## orthorhombic CrGe4 (space group Pmma, no. 51)
DFT-r2SCAN results
formation energy: 0.05 eV per atom

## monoclinic TaV3O8 (space group C2, no. 5), transition: Curie
HSE06 fit to orders, Monte Carlo results
Curie temperature by the fit to orders in HSE06: 77 K

## monoclinic GeIr2O7 (space group P21/c, no. 14)
r²SCAN+rVV10 results
density: 9.07 g/cm³
energy above competing phases: 92 meV/atom
cohesive energy: 5.00 eV/atom
states at Fermi level: 0.13 per eV per atom

## Mn8Co16Si7B (space group Fm-3m)
DFT-r2SCAN results
net magnetic moment: 1.22 μB per atom

## trigonal Zr2(CN2)N2 (space group P-3m1, no. 164)
DFT-r2SCAN results
shear modulus: 32 GPa
Young's modulus: 89 GPa

## tetragonal MnPt4Ag(1 1 3) (space group P4/mmm, no. 123)
DFT-r2SCAN results
surface energy: 1.54 J/m²

## trigonal Sr3LaTa3Nb6Te3O36 (space group P-3m1, no. 164)
DFT-r2SCAN results
density: 5.67 g/cm³
energy above competing phases: 141 meV/atom
cohesive energy: 6.01 eV/atom

## Ag3Sb (space group I4/mmm)
r²SCAN+rVV10 results
theoretical band gap: 0.00 eV
measured: Ag3Sb (phase not stated): band gap = 0 eV (metallic, no gap)

## Ba3Mn2O8 (space group R-3m)
r²SCAN+U results
shear modulus: 35 GPa
Young's modulus: 91 GPa

## SnVO3F (space group P21/c)
r²SCAN+rVV10 results
volume: 11.5 Å³ per atom

## tetragonal ScCoPd2 (space group P4/mmm, no. 123)
DFT-PBEsol results
net magnetic moment: 0.39 μB per atom

## half-Heusler TiIrAs(1 0 0)
DFT-PBEsol results
surface energy: 2.22 J/m²

## orthorhombic TlCu3Ti2S5 (space group Cmcm, no. 63)
DFT-r2SCAN results
shear modulus: 36 GPa
Young's modulus: 93 GPa

## trigonal ZrNbMoS5 (space group P3, no. 143)
r²SCAN+rVV10 results
remark: the magnetic order is undecided
largest atomic moment: 0.32 μB
magnetisation: 0.00 T
size of the spin polarisation at Fermi level: 0.00 %
lead of parallel spins over the best other order: -3 meV per magnetic atom

## monoclinic MgAl3GeN5 (space group P21, no. 4)
DFT-r2SCAN results
formation energy: -1.25 eV per atom

## Ni2Si3P (space group Pn-3m)
DFT-r2SCAN results
net magnetic moment: 0.00 μB per atom